Simulation summary

Ce₂PdPtP₂ (space group P6̄m2); DFT (r2SCAN); formation energy per atom -1.4 eV/atom
Cs₂SrBr₂Cl₂ (space group I4/mmm); r2SCAN+rVV10; formation energy per atom -2.4 eV/atom
Mn6AlGe (space group P4/mmm); DFT (r2SCAN); formation energy per atom -0.2 eV/atom
Na₃AgCl₄ (space group I4/mmm); DFT (r2SCAN); formation energy per atom -1.7 eV/atom
Ca4PuS5 (space group I4/mmm); DFT (r2SCAN); formation energy per atom -2.4 eV/atom
PTeCl9 (space group Ima2); r2SCAN+rVV10; formation energy per atom -0.8 eV/atom
Sr2MgBiP (space group Cmc21); r2SCAN+rVV10; formation energy per atom -1.1 eV/atom
LaY₂Ni (space group Cmcm); DFT (r2SCAN); formation energy per atom -0.2 eV/atom
Zr₂AlN MAX phase; DFT (r2SCAN); formation energy per atom -1.2 eV/atom
SrPd3Au9 (space group C2/m); DFT (r2SCAN); formation energy per atom -0.3 eV/atom
Sr4CaTa3O12 (space group Im-3m); DFT (r2SCAN); formation energy per atom -3.2 eV/atom
RaSrCu₃AmO₇ (space group Pmm2); r2SCAN+U; formation energy per atom -2.0 eV/atom
ScPd2ZnAl2 (space group P-3m1); DFT (r2SCAN); formation energy per atom -0.7 eV/atom
Sc₂GaAl₂ (space group P4/mbm); DFT (r2SCAN); formation energy per atom -0.5 eV/atom
KBaVS₄ (space group P2₁/m); r2SCAN+rVV10; formation energy per atom -1.6 eV/atom
Sc11Mg9Co4 (space group Cmmm); DFT (r2SCAN); formation energy per atom -0.1 eV/atom